the Nb-Fe-Cu compound NbFe4Cu (F-43m, No. 216) was studied in r2SCAN, where its V/N equals 12.7 Å3/atom.